First-principles data

1. Hf₂C₃ in Cmcm, lattice parameters set to Hf₂B₃ values: LDA density of states within about 0.2 eV of the Fermi level 0.272 states/eV per atom
2. CrB₃ in R3̄m, lattice parameters set to MoB₃ values: HSEsol (remark: doubtful: the average over energy may be far from the value at the Fermi level itself, and can even change the other way) density of states within about 0.2 eV of the Fermi level 0.177 states/eV per atom